AlAs4GaIn2 (P-42m, No. 111) by GW (G₀W₀@PBE) -> calculated band gap 0.9 eV
C2La, (110) thin film, about 14 Å thick, with yttrium in place of the outermost lanthanum by DFT (PBEsol) -> calculated band gap 0.0 eV